Computed values

With r²SCAN, we obtain for monoclinic Y11Ta5O28 (C2/m) a theoretical band gap of 0.73 eV. Calculations on orthorhombic BiCd2O2(AsO4) (Cmc21) with r²SCAN yield a modulus of rigidity (G) of 27 GPa and a Young's modulus of 71 GPa.